Computed values

r2SCAN+rVV10 run on K₂Na₂PdH₄ [No. 107] finished: calculated bandgap = 0.57 eV
hybrid DFT (HSE06) run on KMo3Se3 [P63/m] finished: calculated bandgap = 0.00 eV
DFT (r2SCAN) run on KBiO₂ [No. 152] finished: calculated bandgap = 1.34 eV
r2SCAN+U run on CeGdSc2O6 [P21/m] finished: calculated bandgap = 1.87 eV
DFT (r2SCAN) run on K₂Nb₂MoO₉ [No. 8] finished: calculated bandgap = 1.69 eV
hybrid DFT (HSE06) run on TlSn2IrS6 [R-3] finished: calculated bandgap = 2.29 eV
DFT-LDA run on Ba₂SrSnN [No. 166] finished: calculated bandgap = 0.00 eV
DFT (r2SCAN) run on LiAg₃O₂ [No. 72] finished: calculated bandgap = 1.02 eV
r2SCAN+U run on K₂AgCoF₆ [No. 12] finished: calculated bandgap = 0.64 eV
DFT (r2SCAN) run on KBaLaVO5 [P4/n] finished: calculated bandgap = 1.26 eV
hybrid DFT (HSE06) run on PdSnF₆ [No. 225] finished: calculated bandgap = 3.38 eV
hybrid DFT (HSE06) run on BaAgF₄ [No. 36] finished: calculated bandgap = 2.72 eV
DFT (r2SCAN) run on GdVO₄ [No. 141] finished: calculated bandgap = 3.38 eV
hybrid DFT (HSE06) run on Cs₂KLaAs₂ [No. 72] finished: calculated bandgap = 1.73 eV
r2SCAN+U run on Fe₈Si₃O₁₆ [No. 1] finished: calculated bandgap = 0.46 eV
DFT (PBE) run on Ag2Ba2Se3 [R-3m] finished: calculated bandgap = 0.66 eV